Crystal & Case & Functional & Remark & ⟨d$_{bond}$⟩ in cation layer 7 from the P+ face [Å] & ⟨d$_{bond}$⟩ in cation layer 8 from the P+ face [Å] & ⟨d$_{bond}$⟩ in cation layer 9 from the P+ face [Å] & ⟨d$_{bond}$⟩ in cation layer 10 from the P+ face [Å] & ⟨d$_{bond}$⟩ in cation layer 11 from the P+ face [Å] & ⟨d$_{bond}$⟩ in cation layer 12 from the P+ face [Å] \\
\hline
free-standing (001) slab of polar orthorhombic (Pca21) ZrO$_{2}$ with 12 cation layers & polar axis c, with 1 × (OH⁻ added on the positive face and H⁺ added on the negative face) per 27 Å² cell & r²SCAN+rVV10 & not checked against measurements & 2.149 & 2.149 & 2.149 & 2.149 & 2.148 & 2.110 \\